Calculated properties

HSE06-D3(BJ)//r2SCAN+rVV10 run on amorphous SiO₂ surface bearing 4.1 OH groups per nm², reaction O-H* + Ru(acac)3 → O-Ru(acac)2* + Hacac (Ru(acac)3 = tris(acetylacetonato)ruthenium) at a full inhibitor layer of acetic acid (bound by AcOH + OH* → C2H3O2* + H2O; 3.4 per nm²), 1.45 nm² cell (remark: not checked against measurements; an unconfirmed saddle; crowded by its periodic images; one patch of a glass that a learned potential made; the slab has a lower form) finished: activation barrier from the adsorbed state = 2.60 eV
rev-vdW-DF2//r2SCAN+rVV10 run on amorphous Si₃N₄ with 4.3 NH₂ and 4.3 NH per 100 Å² of surface, reaction NH2* + EtOH → OEt* + NH3 (EtOH = ethanol), 1.16 nm² cell (remark: r2SCAN+rVV10 missed its lab check on barriers; its edge-sharing tetrahedra may be unusually reactive; one patch of a glass that a learned potential made; the slab has a lower form) finished: activation barrier from the adsorbed state = 1.53 eV, transition-state energy relative to the separated reactants = 0.72 eV